First-principles data

| Formula | Space group | Case | Method | Remark | E_surf [J/m²] |
|---|---|---|---|---|---|
| Ag2Te3 | Immm | (010) surface, 8.7 Å film | MS-PBEl | doubtful: it includes the strain energy of another functional's geometry | 0.35 |
| ZnSiO3 | R3m | (11-20) surface, 9.4 Å film | PBEsol | - | -0.01 |
| (010)-oriented MgCd₂Zn₂S₅ surface | Cm | film 3.9 angstroms in thickness | PET-MAD-S 1.6 (machine-learned potential) | - | 0.43 |
| Ti2Ta2NbRu5 | P4/mmm | (101) surface, 12.0 Å film | r²SCAN | - | 2.92 |
| (010)-oriented LaNiO₃ surface | C2/c | film 10.9 angstroms in thickness | r²SCAN | doubtful | 1.29 |
| (110)-oriented Zr₂MoAu surface | P4/mmm | film 4.8 angstroms in thickness | PBEsol | - | 1.80 |
| Zr3Au | P4/mmm | (110) surface, 6.8 Å film | HSE06 | doubtful: it includes the strain energy of another functional's geometry | 1.68 |
| (101)-oriented PtPd₂Al surface | I4/mcm | film 8.9 angstroms in thickness | HSE06 | doubtful: it includes the strain energy of another functional's geometry | 1.54 |
| (10-11)-oriented CaMg₂P₂O₈ surface | P-3 | film 11.5 angstroms in thickness | HSE06 | - | 0.55 |
| (11-20)-oriented IrRhZn₄Si₂ surface | P-6m2 | film 10.1 angstroms in thickness | SOGGA | doubtful: it includes the strain energy of another functional's geometry | 1.81 |
| Ca2Mg3Ag | P63/mmc | (10-10) surface, 5.3 Å film | PET-OMat-S (machine-learned potential) | - | 0.61 |
| (110)-oriented LaYAgCu surface | P4mm | film 10.0 angstroms in thickness | r²SCAN | - | 0.93 |
| (001)-oriented BaCu₂HfSe₄ surface | I222 | film 4.2 angstroms in thickness | PET-OMat-S (machine-learned potential) | - | 0.17 |
| (111)-oriented Sc₂Ir₆B surface | Fm-3m | film 18.4 angstroms in thickness | HSE12s | doubtful: it includes the strain energy of another functional's geometry | 2.78 |
| (100)-oriented BaMg₂AuZn surface | I4mm | film 9.0 angstroms in thickness | PET-OMat-S (machine-learned potential) | - | 0.58 |
| CuHgInTe3 | Cm | (010) surface, 4.4 Å film | r²SCAN | - | 0.23 |
| (10-10)-oriented UAu₂ surface | P6/mmm | film 8.3 angstroms in thickness | rVV10 | not the ground state; doubtful: it includes the strain energy of another functional's geometry | 1.55 |
| (100)-oriented CuGa₂AsTe₂ surface | I-4m2 | film 4.2 angstroms in thickness | r²SCAN | - | 0.41 |
| (010)-oriented W₃Mo₂Ni surface | Amm2 | film 9.7 angstroms in thickness | PBEsol | - | 3.39 |
| (110)-oriented Mg₃AgCu₂ surface | P4/mmm | film 4.4 angstroms in thickness | LDA | doubtful: it includes the strain energy of another functional's geometry | 1.02 |
| (110)-oriented CaNiIn₄ surface | Cmcm | film 12.7 angstroms in thickness | HISS | doubtful: it includes the strain energy of another functional's geometry | 0.91 |
| (110)-oriented Co₃CuAl₄ surface | P2/m | film 9.2 angstroms in thickness | HSE06 | doubtful: it includes the strain energy of another functional's geometry | 2.00 |
| AuAg3In8 | Pm-3m | (111) surface, 3.8 Å film | PBEsol | - | 0.60 |
| (110)-oriented RhCo₂Al₃ surface | P4/mmm | film 6.1 angstroms in thickness | MACE-MPA-0 (machine-learned potential) | - | 1.98 |